PBE predicts that the (112̄0) surface plane of rhombohedral lithium gallium sulfide (LiGaS₂) (R3m) (7.2-Å-thick slab) has a conduction band minimum below the vacuum level of 3.42 eV.
PET-OMat-S (machine-learned potential) gives the Sn_Ga defect in rhombohedral indium gallium aluminum oxide (InGaAl₂O₆) (R3) (substitution level 1/4) a substitution energy E_sub of 1.89 eV.